Simulation summary

* Cs2TlYBr6 [Fm-3m], (331) face: r2SCAN+rVV10 surface energy γ 0.21 J m⁻²
* CdGaSbTe [R3m]: r2SCAN+rVV10 G 23 GPa, Young's modulus E 59 GPa